RaSrNiWO6 in F-43m, N substituting for O, 1 in 24 by GGA-PBEsol (remark: not the ground state; doubtful: the moment doesn't fit the electron count, so bands are partly filled on this k-mesh) => net spin moment of the cell 7.667 μB, largest spin moment on one atom 1.633 μB
cubic RhSnZn(110) slab in #216, 10.7-Å-thick slab by r²SCAN => mean distance to the nearest neighbour 2.570 Å, distance between the film's outermost nuclei 8.673 Å, shortest distance between two atoms 2.522 Å
CrTi2MoN4 in P3m1, W substituting for Cr, 1 in 4 by HSE (remark: doubtful: it includes the strain energy of another functional's geometry) => substitution energy -1.5 eV
V5Ru2 in C2/m, (100) surface, 13.9 Å film by BEEF-vdW => density of states within about 0.2 eV of the Fermi level 0.956 states/eV per atom